{"formula": "interstitial O near the interfaces of the Hf0.5Zr0.5O2/SiO2/Si(001) structure", "case": "0.7 Å into the amorphous SiO2 from interface 2, the first interface of SiO2 with Hf0.5Zr0.5O2, bonded to 1 Hf + 2 Zr at charge 0, bonded to 1 Hf + 2 Si at charge -2", "xc": "HISS", "remark": "one site in one model; shallow levels aren't counted; its depth differs with its charge", "most stable charge state over the full Si bandgap [e]": -2}
{"formula": "SiO2 on Si(110)", "case": "Si dangling bond (backed by three Si, a centre of the Pb family) with added OH near the interface, 0.8 Å into the Si from interface 2", "xc": "r2SCAN meta-GGA", "remark": "one site in one model; shallow levels aren't counted; a lower structure may be missing", "most stable charge state over the full Si bandgap [e]": 0.00}
{"formula": "complex of Br with a Si dangling bond (three Si neighbors) in the vicinity of the Si(001)/HfO2 interface", "case": "d = 0.6 Å into Si, interface 1: upper Si(001)/HfO2", "xc": "HSE06 hybrid DFT", "remark": "one site in one model; shallow levels aren't counted; a lower structure may be missing", "most stable charge state over the full Si bandgap [e]": 0.00}
{"formula": "near-interface O interstitial in Si2N2O/Si(001)", "case": "bonded to 2 Si (charge 0) or 2 Si (charge -2), 0.6 Å into Si from interface 2", "xc": "HSE06 hybrid DFT", "remark": "one site in one model; shallow levels aren't counted; the defect moves or rebonds away from this site", "most stable charge state over the full Si bandgap [e]": 0.00}